Computed values

Calculations on the (100) facet of LaSn₃S₆ [P2₁/m] (outermost layer Sn, subsurface S) with r2SCAN+rVV10 yield an E_surf of 0.29 J/m².
With r²SCAN, we obtain for a random solid solution of Zn(Ga₀.₇₅Rh₀.₂₅)₂O₄ [Fd3̄m] an energy of mixing of -8.3 meV atom⁻¹, a regular solution parameter Ω of -0.154 eV per shared site, a density ρ of 6.45 g/cm^3 and a deviation from Vegard's law, (V − V_Vegard)/V_Vegard of 0.0 %.
Calculations on the (101) facet of YAg₂ [I4/mmm] (outermost layer Y, subsurface Ag) with r²SCAN yield a vacuum work function of 3.05 eV.
Calculations on a C vacancy defect in antifluorite beryllium carbide with r2SCAN with HSE06 band edges (remark: further charges may be stable) yield a double donor level (2+/1+) above E_v of 1.57 eV and a double donor level (2+/1+) below E_c of 0.34 eV.
With r2SCAN+rVV10, we obtain for the (101) facet of protactinium tetrachloride [I4₁/amd] (outermost layer Cl, subsurface Cl and 2 Cl, from the bulk band edges) an electron affinity (EA) of 5.02 eV.
Calculations on the (010) facet of double perovskite Ca₂CoTeO₆ (outermost layer O, subsurface O) with r2SCAN+U yield a perpendicular relaxation of the outermost oxygen atoms away from the slab's central plane of -0.13 angstrom.
Calculations on Ag diffusion via vacancies in AgMg₂AlSe₄ [I4̄2m] (ion charge: 1, path: the easiest) with r2SCAN+rVV10 on a learned potential's paths yield an E_m of 1.19 eV.
Calculations on Ni₂TiTe₃ [P2₁/m] with r2SCAN+rVV10 yield an exfoliation energy per unit area of 23.7 meV Å⁻², an E_exfoliation of 80 meV atom⁻¹, a monolayer density of states at the Fermi level of 0.54 per eV per atom, a single-layer work function Φ of 4.86 eV and a net magnetic moment of the monolayer of 0.98 μB per formula unit.
With r2SCAN+rVV10, we obtain for the (201̄) facet of Ge₂SbTe₄ [C2/m] (outermost layer Te, subsurface Ge) an E_surf of 0.23 J/m².
With HSE, we obtain for the (010) surface of Mn3Sb4(N2H4)2(OH)2S8 [P-1] (ending in Mn over HS, from the bulk band edges) an ionisation energy of 5.76 eV.
With r²SCAN, we obtain for the (001) surface of CaPtSb [Pnma] (ending in PtSb over Ca) a tensile surface stress τ averaged over in-plane directions of 0.7 N/m.
With r2SCAN+U+rVV10, we obtain for vanadium(III) oxychloride [Pmmn] an exfoliation energy per unit area of 14.7 meV Å⁻², an E_exfoliation of 31 meV atom⁻¹, a monolayer ionization potential of 6.67 eV and an electron affinity of an isolated layer of 5.07 eV.